Compound  Space group  System  Functional  Remark  Result
Sr4Se3  R-3m  on the lattice of Ca4Se3  r2SCAN+D3(BJ)  -  average nearest-neighbor distance ⟨d_NN⟩ 2.953 Å; average distance from the Sr site to its first coordination shell 2.958 Å
Cr3GaTiSe8  R3m  parallel spins  DFT-LDA  -  mean density of states in a window of roughly ±0.4 eV centred on E_F 0.310 states/eV per atom; spin polarization ratio near the Fermi energy 65.02 %; largest local magnetic moment (spin contribution) 2.592 Bohr magnetons
MgTaPt2  Fm-3m  -  r²SCAN  without LO-TO splitting  ω_max(Γ) 281 1/cm
Ca2CoNi3  C2/m  in the Ca2CoPt3 lattice  GGA-PBEsol  -  bulk modulus B 45 GPa
Co2Ni2Cu3  Imm2  under 4 GPa pressure  EAM (force field)  -  cell volume per atom 11 A^3/atom
Pd3TaTeSe7  Pm  +2.4% uniaxial strain along [001]  r2SCAN+SOC  -  calculated energy gap 0.0 eV
CoNiCu3Al5  P4mm  -  r²SCAN  -  calculated energy gap 0.0 eV
ordered SrMg0.5Hg1.5  Cm  -  MACE-MPA-0 (machine-learned potential)  -  bulk modulus B 25 GPa
ordered PbSe0.5Te0.5  -  free-standing 2D crystal  r²SCAN  -  calculated minimum direct band gap 1.181 eV
V6CrGe  P3  -  PET-OMat-S (machine-learned potential)  -  v_t (polycrystal) 3.402 km/s; Debye temperature from elastic wave velocities 479.0 K
Heusler NbCo2Al  Fm-3m  -  PBEsol+DMFT  -  largest persistent d-electron local moment in the paramagnet 0.549 Bohr magnetons; maximum instantaneous local moment of a d shell 1.707 Bohr magnetons; quasiparticle mass renormalization 1.999
Be2STe  I-42d  -  r2SCAN+rVV10  doubtful  electron band mass 0.34 m_0
TiCoNiZn  F-43m  -  RPA@PBEsol  doubtful: it includes the strain energy of another functional's geometry  E_f -0.3 eV per atom
NpSi3  P4/mmm  -  GGA-PBEsol  -  unit-cell parameter a 3.975 Å; length of lattice vector c 3.923 Å; ρ_calc 8.609 g/cm³; average nearest-neighbor distance ⟨d_NN⟩ 2.792 Å; shortest Np–neighbor distance in the first coordination shell 2.792 Å; first-shell Np bond distance (max.) 2.811 Å
Sc2FeGaC  P4/mmm  -  GGA-PBEsol  -  E_f -0.6 eV per atom
ordered MnAl1.5Ga1.5  C222  +1.2% equibiaxial strain in (001)  r²SCAN  -  magnetization M 0.6 μ_B/atom